Relaxed structures from a DFT study of Ba on Al's site in InAlP2 (P-4m2)

They can include metastable forms and reference structures, such as a clean host or a free molecule. Learned potentials proposed many of the starting structures, and made any amorphous part.

A periodic cell (Al11BaIn12P24, charge -1), relaxed in HSE06:
48
Lattice="-4.0164 -8.0328 -5.6938 4.0164 -8.0328 5.6938 -8.0328 4.0164 5.6938" pbc="T T T"
Al -6.151 -6.075 -2.946
Ba -2.016 -5.544 -2.749
P -2.066 -12.02 -1.622
P -6.013 -8.032 -1.56
P -5.987 -4.095 -1.625
P -1.971 -8.199 -1.397
P -2.021 -3.179 -0.969
In -0.085 -12.078 -0.093
In -7.991 -4.085 -0.08
In -4.012 -8.09 0.015
In -4.126 -3.945 0.107
In 0.068 -3.933 0.113
P -0.372 -14.116 1.287
P -7.656 -2.058 1.3
P -8.005 -6.04 1.534
P -4.008 -6.043 1.534
P 0.004 -6.034 1.49
P -4.044 -10.088 1.57
P 0.006 -10.138 1.55
P -3.968 -1.948 1.638
P 0.098 -1.929 1.621
Al -2.009 -10.085 2.827
Al -6.007 -6.044 2.84
Al -1.979 -6.02 2.801
Al -1.937 -2.006 2.844
Al -6.046 -10.074 2.853
Al 1.967 -9.896 2.85
Al -9.981 -5.987 2.888
Al -5.95 -1.994 2.853
P 1.956 -7.893 4.037
P -6.055 -12.079 4.143
P -6.029 -8.058 4.139
P -1.959 -8.033 4.057
P -6.017 -4.032 4.135
P -2.001 -4.031 4.121
P -6.06 0.008 4.155
In -3.942 -8.057 5.603
In 3.922 -8.111 5.602
In 0.018 -8.07 5.665
In -7.993 -4.099 5.732
In -4.014 -4.05 5.676
In -0.005 -4.048 5.684
In -4.01 -0.008 5.668
P -4.08 -6.075 7.215
P -0.146 -6.058 7.209
P -4.011 -2.022 7.206
Al -2.098 -6.038 8.529
Al -6.034 -1.925 8.475

A periodic cell (Al11BaIn12P24, charge -1), relaxed in DD-RSH-CAM with forces of up to 0.11 eV/Å left:
48
Lattice="-4.0164 -8.0328 -5.6938 4.0164 -8.0328 5.6938 -8.0328 4.0164 5.6938" pbc="T T T"
Al -6.153 -6.078 -2.948
Ba -2.016 -5.51 -2.738
P -2.066 -12.016 -1.628
P -6.013 -8.034 -1.568
P -5.988 -4.098 -1.633
P -1.969 -8.182 -1.414
P -2.024 -3.146 -0.951
In -0.085 -12.085 -0.093
In -7.991 -4.088 -0.081
In -4.009 -8.091 0.01
In -4.132 -3.948 0.109
In 0.068 -3.934 0.113
P -0.364 -14.123 1.298
P -7.663 -2.062 1.311
P -8.003 -6.042 1.539
P -4.006 -6.047 1.538
P 0.004 -6.037 1.492
P -4.044 -10.088 1.572
P 0.005 -10.142 1.554
P -3.97 -1.951 1.646
P 0.101 -1.932 1.629
Al -2.01 -10.087 2.826
Al 1.964 -9.892 2.848
Al -6.006 -6.047 2.84
Al -1.978 -6.021 2.8
Al -1.935 -2.009 2.843
Al -6.046 -10.075 2.853
Al -9.978 -5.981 2.89
Al -5.951 -1.995 2.855
P 1.956 -7.887 4.027
P -6.056 -12.079 4.138
P -6.028 -8.06 4.135
P -1.957 -8.036 4.051
P -6.017 -4.034 4.13
P -2 -4.033 4.115
P -6.062 0.007 4.149
In -3.94 -8.061 5.602
In 3.918 -8.118 5.601
In 0.02 -8.075 5.664
In -7.995 -4.102 5.729
In -4.014 -4.052 5.676
In -0.005 -4.05 5.684
In -4.01 -0.009 5.667
P -4.083 -6.079 7.22
P -0.148 -6.062 7.212
P -4.01 -2.023 7.21
Al -2.1 -6.039 8.528
Al -6.034 -1.919 8.471
